Simulation summary

According to HSE06+D3, CdGa4Sb4Se [No. 44] has a formation energy of -0.26 eV/atom.
At the r2SCAN level, the V_Cu^{0} defect in CuSbS [No. 62] (Cu-rich chemical potentials) shows a ΔE_f of 0.32 eV.
According to r2SCAN, the (1-11) facet of Cu2Te2Se [No. 2] has a specific surface energy of 0.18 J/m2.
At the evGW0 level, Cd3(BO3)2 [P-1] shows a calculated energy band gap of 4.28 eV.
According to r2SCAN, the (131) surface of LaAu4Ge2 [Cmmm] has a work function of 4.39 eV.
At the HSE06 level, Zr7O11N2 [No. 1] shows a calculated smallest direct gap of 4.64 eV, a bandgap calculated with spin–orbit coupling (SOC) of 4.60 eV, a mass density of 6.02 g/cm³ and an energy above the convex hull of competing phases of 45 meV per atom.
At the r²SCAN+rVV10 level, the (101) facet of MgHgCd2S4 [No. 121] shows a specific surface energy of 0.72 J/m2.
According to r²SCAN+rVV10, ScSb3Te6 [P21/m] has a formation energy of -0.39 eV/atom.